Calculated properties

SevenNet-0 (machine-learned potential) predicts that a neutral Ga vacancy (VGa) in Al2GaAs3 (Cc) (36-atom cell, from the pure elements) has an E_f of 2.15 eV.

MACE-MPA-0 (machine-learned potential) gives a neutral Cr vacancy (VCr) in cubic Laves phase NbCr2 (24-atom cell, Cr-rich) an E_f of 2.72 eV.

RPBE predicts that a neutral Sn vacancy in rock-salt SnSe (Fm-3m) (32-atom cell, Se-rich) has an E_f of 0.07 eV.

PET-OMat-S (machine-learned potential) predicts that a neutral Sn vacancy (VSn) in RbSn2AsBr2 (P-6m2) (24-atom cell, from the pure elements) has an E_f of 0.36 eV.